[BLYP] V₂Pd₃ [I4/mmm], uniaxial strain ∥ [110]: +1.5%: electronic density of states near the Fermi level (within about 0.2 eV) = 1.052 states/eV per atom
[MS0] Sr₂RhCdN [P4/mmm], lattice fixed to that of Sr₂RhZnN: electronic density of states near the Fermi level (within about 0.2 eV) = 0.358 states/eV per atom